{"formula": "Ni5Ru4V4", "sg": "I4/m, #87", "case": "(100) slab, 9.2 Å slab", "xc": "r2SCAN+rVV10", "density of states within about 0.2 eV of the Fermi level [states/eV per atom]": 0.840}
{"formula": "LaCoC", "sg": "P21/c", "case": "(010) surface, 9.3 Å film", "xc": "r2SCAN+rVV10", "density of states within about 0.2 eV of the Fermi level [states/eV per atom]": 0.424}